First-principles data

| Crystal | Case | Functional | Remark | Shift of the onset of the O K-edge absorption (relative to the same atom without the defect) [eV] | Shift of the centroid of the O K-edge absorption (relative to the same atom without the defect) [eV] |
|---|---|---|---|---|---|
| a-InGaZnO4 (cooling rate 3 K/ps) | O atom (of a hydroxyl; neighbours In at 2.14 Å (which has 5 O), In at 2.25 Å (5 O); H at 0.979 Å; 0.98 Å from the defect) at interstitial H (charge +1; as a hydroxyl; nearest metals In at 2.6 Å, In at 2.6 Å, In at 2.6 Å, Zn at 2.7 Å and Zn at 3.0 Å) | LAK with a full core hole on r2SCAN geometries | such values missed their lab check; a learned potential made the glass | 1.64 | 0.74 |
| a-InGaO (In:Ga = 1:5) | O atom (neighbours Ga at 1.86 Å (which has 4 O), Ga at 1.90 Å (4 O), Ga at 1.92 Å (4 O); 3.82 Å from the defect) at an O vacancy (charge +2; the missing O was bonded to 1 In and 2 Ga; nearest metals In at 1.9 Å, Ga at 2.0 Å, Ga at 2.6 Å, Ga at 2.7 Å and In at 3.3 Å) | LAK with a full core hole on r2SCAN geometries | such values missed their lab check; a learned potential made the glass; includes a lasting rearrangement of the glass | 0.64 | -0.15 |
| amorphous In-Ga oxide (In:Ga = 1:2) | O atom (neighbours Ga at 1.80 Å (which has 4 O), Ga at 1.83 Å (4 O), In at 2.22 Å (4 O); 3.0 Å from the defect) at an O vacancy (charge 0; the missing O was bonded to 1 In and 3 Ga; nearest metals In at 1.8 Å, Ga at 1.9 Å, Ga at 2.3 Å, Ga at 2.3 Å and Ga at 3.2 Å) | LAK with a full core hole on r2SCAN geometries | such values missed their lab check; a learned potential made the glass | -0.63 | 0.23 |
| a-InGaO (In:Ga = 1:1) | O atom (of a hydroxyl; neighbours Ga at 2.10 Å (which has 5 O), In at 2.19 Å (6 O), In at 2.28 Å (6 O); H at 0.975 Å; 0.98 Å from the defect) at interstitial H (charge +1; as a hydroxyl; nearest metals In at 2.5 Å, Ga at 2.7 Å, In at 2.7 Å, In at 2.8 Å and Ga at 2.9 Å) | LAK with a full core hole on r2SCAN geometries | such values missed their lab check; a learned potential made the glass | 2.33 | 0.78 |